Calculated properties

In-Ga-O in the amorphous phase (In:Ga at. ratio 1:2), O atom (bonded to 2 In and 2 Ga; 2.55 Å from the defect) at an O vacancy (charge +2; the missing O was bonded to 1 In and 2 Ga; nearest metals Ga at 2.1 Å, Ga at 2.4 Å, Ga at 2.8 Å, In at 3.2 Å and Ga at 3.4 Å) / r2SCAN (remark: such values missed their lab check; a learned potential made the glass; includes a lasting rearrangement of the glass) / C_Q (e²qQ/h) of ¹⁷O: -3.59 MHz / quadrupole asymmetry parameter η: 0.30
In-Ga-Zn oxide (amorphous, 1:2:1 metal atomic ratio), O atom (bonded to 1 In, 1 Ga and 1 Zn; 3.20 Å from the defect) at an O vacancy holding one H (charge +1; as H on metal; the missing O was bonded to 1 In and 2 Ga; nearest metals Ga at 1.9 Å, In at 2.1 Å, Ga at 2.4 Å, Zn at 2.8 Å and In at 3.6 Å) / LAK on r2SCAN geometries (remark: such values missed their lab check; a learned potential made the glass) / C_Q (e²qQ/h) of ¹⁷O: 6.13 MHz
In-Ga-Zn oxide (amorphous, 1:4:1 metal atomic ratio), O atom (bonded to 2 Ga and 1 Zn; 2.62 Å from the defect) at an O vacancy holding two H (charge +2; as one H on metal and a hydroxyl; the missing O was bonded to 3 Ga; nearest metals Ga at 1.5 Å, Zn at 2.9 Å, Ga at 3.0 Å, Ga at 3.0 Å and Ga at 3.0 Å) / HSE06 on r2SCAN geometries (remark: such values missed their lab check; a learned potential made the glass; includes a lasting rearrangement of the glass) / C_Q (e²qQ/h) of ¹⁷O: 5.22 MHz
In-Zn-O in the amorphous phase (In:Zn at. ratio 1:3), O atom (bonded to 1 In and 3 Zn; 2.81 Å from the defect) at an O vacancy with one H 4.1 Å away (charge -1; as H on metal; the missing O was bonded to 1 In and 3 Zn; the metals nearest to the vacant site are In at 1.4 Å, Zn at 1.8 Å, Zn at 2.1 Å, Zn at 2.7 Å and Zn at 3.3 Å) / HSE06 on r2SCAN geometries (remark: such values missed their lab check; a learned potential made the glass; it may ionize in a larger cell; metals trap two of the electrons, and in HSE06 such forms are almost never as stable as charge +1) / C_Q (e²qQ/h) of ¹⁷O: 3.27 MHz
amorphous Ga2O3, O atom (bonded to 3 Ga; 3.68 Å from the defect) at interstitial H (charge -1; as a hydroxyl; nearest metals Ga at 2.4 Å, Ga at 2.4 Å, Ga at 2.5 Å, Ga at 3.0 Å and Ga at 3.2 Å) / LAK on r2SCAN geometries (remark: such values missed their lab check; a learned potential made the glass; metals trap two of the electrons) / C_Q (e²qQ/h) of ¹⁷O: 4.35 MHz
In-Ga-Zn oxide (amorphous, 1:3:6 metal atomic ratio), O atom (bonded to 1 Ga and 3 Zn; 2.71 Å from the defect) at an O vacancy holding one H (charge -1; as H on metal; the missing O was bonded to 1 Ga and 3 Zn; nearest metals Ga at 1.8 Å, Zn at 2.0 Å, Zn at 2.0 Å, Zn at 2.6 Å and In at 3.3 Å) / r2SCAN (remark: such values missed their lab check; a learned potential made the glass; it may ionize in a larger cell; metals trap two of the electrons, and in HSE06 such forms are almost never as stable as charge +1) / C_Q (e²qQ/h) of ¹⁷O: -2.03 MHz / quadrupole asymmetry parameter η: 0.81
In-Zn-O in the amorphous phase (In:Zn at. ratio 5:1), O atom (bonded to 4 In at 2.14 to 2.29 Å), pristine, quenched model 7 / HSE06 on r2SCAN geometries (remark: such values missed their lab check; a learned potential made the glass) / C_Q (e²qQ/h) of ¹⁷O: -1.11 MHz
In-Ga-Zn oxide (amorphous, 3:2:1 metal atomic ratio), O atom (bonded to 3 In and 1 Ga; 2.98 Å from the defect) at an O vacancy (charge +2; the missing O was bonded to 3 In and 1 Ga; nearest metals In at 2.3 Å, In at 2.4 Å, Ga at 2.4 Å, In at 2.5 Å and Ga at 3.7 Å) / r2SCAN (remark: such values missed their lab check; a learned potential made the glass) / C_Q (e²qQ/h) of ¹⁷O: -1.84 MHz / quadrupole asymmetry parameter η: 0.42
In-Ga-Zn oxide (amorphous, 2:1:3 metal atomic ratio), O atom (bonded to 1 In, 1 Ga and 2 Zn at 1.88 to 2.20 Å), pristine, quenched model 4 / HSE06 on r2SCAN geometries (remark: such values missed their lab check; a learned potential made the glass) / C_Q (e²qQ/h) of ¹⁷O: -3.30 MHz
In-Ga-O in the amorphous phase (In:Ga at. ratio 2:1), O atom (bonded to 4 In at 2.20 to 2.23 Å), pristine, quenched model 6 / HSE06 on r2SCAN geometries (remark: such values missed their lab check; a learned potential made the glass; the sign means little, as η is near 1) / C_Q (e²qQ/h) of ¹⁷O: 3.43 MHz
Ga-Zn-O in the amorphous phase (Ga:Zn at. ratio 1:2), O atom (bonded to 2 Ga and 1 Zn; to 2 Ga and 2 Zn without the defect; 3.00 Å from the defect) at an O vacancy with one H 3.9 Å away (charge -1; as H on metal; the missing O was bonded to 1 Ga and 3 Zn; the metals nearest to the vacant site are Zn at 1.5 Å, Zn at 1.6 Å, Zn at 1.8 Å, Zn at 2.0 Å and Zn at 3.3 Å) / HSE06 on r2SCAN geometries (remark: such values missed their lab check; a learned potential made the glass; metals trap two of the electrons, and in HSE06 such forms are almost never as stable as charge +1) / C_Q (e²qQ/h) of ¹⁷O: 4.90 MHz
In-Ga-O in the amorphous phase (In:Ga at. ratio 1:5), O atom (bonded to 3 Ga; 3.67 Å from the defect) at interstitial H (charge -1; as a hydroxyl; nearest metals Ga at 2.6 Å, In at 2.7 Å, Ga at 2.8 Å, Ga at 2.9 Å and Ga at 3.2 Å) / r2SCAN (remark: such values missed their lab check; a learned potential made the glass; metals trap two of the electrons, and in HSE06 such forms are almost never as stable as charge +1; includes a lasting rearrangement of the glass) / C_Q (e²qQ/h) of ¹⁷O: 4.32 MHz / quadrupole asymmetry parameter η: 0.24
Ga-Zn-O in the amorphous phase (Ga:Zn at. ratio 1:1), O atom (bonded to 3 Ga at 1.89 to 1.91 Å), pristine, quenched model 5 / HSE06 on r2SCAN geometries (remark: such values missed their lab check; a learned potential made the glass) / C_Q (e²qQ/h) of ¹⁷O: 5.40 MHz
Ga-Zn-O in the amorphous phase (Ga:Zn at. ratio 1:5), O atom (bonded to 1 Ga and 2 Zn; 3.38 Å from the defect) at interstitial H (charge -1; as H on metal; nearest metals Zn at 1.6 Å, Zn at 1.7 Å, Zn at 2.5 Å, Zn at 3.0 Å and Ga at 3.0 Å) / LAK on r2SCAN geometries (remark: such values missed their lab check; a learned potential made the glass; usually not the lowest form at this charge; includes a lasting rearrangement of the glass) / C_Q (e²qQ/h) of ¹⁷O: 3.91 MHz
Ga-Zn-O in the amorphous phase (Ga:Zn at. ratio 2:1), O atom (bonded to 1 Ga and 2 Zn; 2.81 Å from the defect) at interstitial H (charge -1; as H on metal; nearest metals Ga at 1.6 Å, Zn at 1.8 Å, Zn at 3.0 Å, Ga at 3.4 Å and Ga at 3.4 Å) / HSE06 on r2SCAN geometries (remark: such values missed their lab check; a learned potential made the glass; usually not the lowest form at this charge) / C_Q (e²qQ/h) of ¹⁷O: 5.66 MHz
amorphous InGaZnO4 (cooled at 3 K/ps), O atom (of a hydroxyl; neighbours Zn at 2.00 Å (which has 3 O), In at 2.08 Å (6 O); H at 0.967 Å; 0.97 Å from the defect) at interstitial H (charge -1; as a hydroxyl; nearest metals Zn at 2.5 Å, In at 2.5 Å, Zn at 2.5 Å, In at 2.6 Å and Zn at 2.6 Å) / LAK on r2SCAN geometries (remark: such values missed their lab check; a learned potential made the glass; it may ionize in a larger cell; metals trap two of the electrons, and in HSE06 such forms are almost never as stable as charge +1; includes a lasting rearrangement of the glass; the sign means little, as η is near 1) / C_Q (e²qQ/h) of ¹⁷O: -6.66 MHz / quadrupole asymmetry parameter η: 0.90